DFT results

## Ni(dmap)2 adsorbed on Ni/Si-terminated NiSi(010) (axes b < a < c), dmap: 1-dimethylamino-2-propoxide
r²SCAN+rVV10//rev-vdW-DF2 results
remark: the same calculation in rev-vdW-DF2 missed its lab check on binding energies; some starts fell apart, so it may be short-lived
ΔG of adsorption at 200 °C and a pressure of 10 Pa, harmonic adsorbate model: -2.64 eV
ΔG of adsorption at 300 °C and a pressure of 10 Pa, harmonic adsorbate model: -2.37 eV
ΔG of adsorption at 400 °C and a pressure of 10 Pa, harmonic adsorbate model: -2.09 eV

## N₂ on the θ-CuAl₂(101) surface terminated by Al and Cu
r²SCAN+rVV10//rev-vdW-DF2 results
remark: the same calculation in rev-vdW-DF2 missed its lab check on binding energies
ΔG of adsorption at 200 °C and a pressure of 10 Pa, harmonic adsorbate model: 0.77 eV
ΔG of adsorption at 300 °C and a pressure of 10 Pa, harmonic adsorbate model: 0.94 eV
ΔG of adsorption at 400 °C and a pressure of 10 Pa, harmonic adsorbate model: 1.10 eV